Simulation summary

3C-SiC, W_Si, atoms exchanged with reservoirs of the pure elements
functional: HSE06
remark: a hybrid suits this metal reservoir poorly; not checked against measurements
formation energy with Fermi level in mid gap: 4.03 eV
most stable charge with Fermi level in mid gap: 2 e
formation energy with Fermi level at valence band top (charge +2): 1.80 eV
formation energy with Fermi level at valence band top (charge +1): 2.92 eV
formation energy with Fermi level at valence band top (charge 0): 4.70 eV